crystal  space group  functional  result
La2Pd6P  R-3m, No. 166  DFT-r2SCAN  imaginary part of the dielectric constant due to interband transitions at 0.5 eV 54; imaginary part of the dielectric constant due to interband transitions at 0.75 eV 35; imaginary part of the dielectric constant due to interband transitions at 1 eV 16; imaginary part of the dielectric constant due to interband transitions at 1.25 eV 12; imaginary part of the dielectric constant due to interband transitions at 1.5 eV 15; imaginary part of the dielectric constant due to interband transitions at 2 eV 14
BaMgAgAl  R3m, No. 160  DFT-r2SCAN  imaginary part of the dielectric constant due to interband transitions at 3 eV 10; imaginary part of the dielectric constant due to interband transitions at 5 eV 3.1
UAsS  P4/nmm, No. 129  DFT-r2SCAN  imaginary part of the dielectric constant due to interband transitions at 0.5 eV 24; imaginary part of the dielectric constant due to interband transitions at 0.75 eV 33; imaginary part of the dielectric constant due to interband transitions at 1 eV 27; imaginary part of the dielectric constant due to interband transitions at 1.25 eV 17; imaginary part of the dielectric constant due to interband transitions at 1.5 eV 13; imaginary part of the dielectric constant due to interband transitions at 2 eV 6.4
BaHg3Sb  I4mm, No. 107  r2SCAN+rVV10  imaginary part of the dielectric constant due to interband transitions at 3 eV 13; imaginary part of the dielectric constant due to interband transitions at 5 eV 5.1
GaBi  P4/nmm, No. 129  r2SCAN+rVV10  imaginary part of the dielectric constant due to interband transitions at 3 eV 14; imaginary part of the dielectric constant due to interband transitions at 5 eV 5.6
Ce2SnO2  I4/mmm, No. 139  DFT-r2SCAN  imaginary part of the dielectric constant due to interband transitions at 0.5 eV 39; imaginary part of the dielectric constant due to interband transitions at 0.75 eV 44; imaginary part of the dielectric constant due to interband transitions at 1 eV 16; imaginary part of the dielectric constant due to interband transitions at 1.25 eV 15; imaginary part of the dielectric constant due to interband transitions at 1.5 eV 12; imaginary part of the dielectric constant due to interband transitions at 2 eV 9.1
TiMoZn4  F-43m, No. 216  DFT-r2SCAN  imaginary part of the dielectric constant due to interband transitions at 0.5 eV 67; imaginary part of the dielectric constant due to interband transitions at 0.75 eV 44; imaginary part of the dielectric constant due to interband transitions at 1 eV 44; imaginary part of the dielectric constant due to interband transitions at 1.25 eV 28; imaginary part of the dielectric constant due to interband transitions at 1.5 eV 26; imaginary part of the dielectric constant due to interband transitions at 2 eV 25
LiIr3  Imm2, No. 44  DFT-r2SCAN  imaginary part of the dielectric constant due to interband transitions at 3 eV 23; imaginary part of the dielectric constant due to interband transitions at 5 eV 7.6
SrCaLa2Ni  P4/mmm  DFT-r2SCAN  imaginary part of the dielectric constant due to interband transitions at 0.5 eV 49; imaginary part of the dielectric constant due to interband transitions at 0.75 eV 44; imaginary part of the dielectric constant due to interband transitions at 1 eV 30; imaginary part of the dielectric constant due to interband transitions at 1.25 eV 19; imaginary part of the dielectric constant due to interband transitions at 1.5 eV 19; imaginary part of the dielectric constant due to interband transitions at 2 eV 16
ZrRh4Zn2Al  P4/mmm  DFT-r2SCAN  imaginary part of the dielectric constant due to interband transitions at 0.5 eV 26; imaginary part of the dielectric constant due to interband transitions at 0.75 eV 26; imaginary part of the dielectric constant due to interband transitions at 1 eV 24; imaginary part of the dielectric constant due to interband transitions at 1.25 eV 25; imaginary part of the dielectric constant due to interband transitions at 1.5 eV 24; imaginary part of the dielectric constant due to interband transitions at 2 eV 20
BaZn2Ga6  P4/mmm, No. 123  DFT-r2SCAN  imaginary part of the dielectric constant due to interband transitions at 0.5 eV 106; imaginary part of the dielectric constant due to interband transitions at 0.75 eV 59; imaginary part of the dielectric constant due to interband transitions at 1 eV 39; imaginary part of the dielectric constant due to interband transitions at 1.25 eV 30; imaginary part of the dielectric constant due to interband transitions at 1.5 eV 24; imaginary part of the dielectric constant due to interband transitions at 2 eV 29
La4IrGa3  Pmm2, No. 25  DFT-r2SCAN  imaginary part of the dielectric constant due to interband transitions at 3 eV 12; imaginary part of the dielectric constant due to interband transitions at 5 eV 7.6
Y3Mg2Pd2CuAl  Amm2, No. 38  DFT-r2SCAN  imaginary part of the dielectric constant due to interband transitions at 3 eV 9.7; imaginary part of the dielectric constant due to interband transitions at 5 eV 5.9
Nb2RhGa3  P6_3/mmc, No. 194  DFT-r2SCAN  imaginary part of the dielectric constant due to interband transitions at 3 eV 16; imaginary part of the dielectric constant due to interband transitions at 5 eV 14
Mg4Pt2InAl  P-6m2  DFT-r2SCAN  imaginary part of the dielectric constant due to interband transitions at 0.5 eV 23; imaginary part of the dielectric constant due to interband transitions at 0.75 eV 26; imaginary part of the dielectric constant due to interband transitions at 1 eV 19; imaginary part of the dielectric constant due to interband transitions at 1.25 eV 11; imaginary part of the dielectric constant due to interband transitions at 1.5 eV 10; imaginary part of the dielectric constant due to interband transitions at 2 eV 19
RhVSe4  Cm, No. 8  r2SCAN+rVV10  imaginary part of the dielectric constant due to interband transitions at 0.5 eV 16; imaginary part of the dielectric constant due to interband transitions at 0.75 eV 17; imaginary part of the dielectric constant due to interband transitions at 1 eV 9.0; imaginary part of the dielectric constant due to interband transitions at 1.25 eV 9.1; imaginary part of the dielectric constant due to interband transitions at 1.5 eV 11; imaginary part of the dielectric constant due to interband transitions at 2 eV 15